First-principles data

Sn3GeC2Pb2 (R3m) was studied in r2SCAN meta-GGA, where its mean density of states in a window of roughly ±0.4 eV centred on E_F equals 0.309 states/eV per atom and its maximum phonon frequency at Γ (simulation cell) equals 717.5 cm-1.
Ti6Al3CN2 (C2/m) was studied in DFT (PBEsol), where its mean density of states in a window of roughly ±0.4 eV centred on E_F equals 0.481 states/eV per atom, its isotropic shear modulus μ (Hill approximation) equals 100.8 GPa, its polycrystalline Young's modulus (Hill) equals 247.8 GPa, its Hill-averaged Poisson ratio equals 0.229, its v_L (polycrystal) equals 8.182 km s⁻¹ and its polycrystalline transverse sound velocity equals 4.851 km s⁻¹.
BaZnSn (Cmcm) was studied in DFT (PBEsol), where its mean density of states in a window of roughly ±0.4 eV centred on E_F equals 0.403 states/eV per atom.
Within DFT-LDA, PbS2Sn (P-3m1) is found to have a mean density of states in a window of roughly ±0.4 eV centred on E_F of 0.160 states/eV per atom.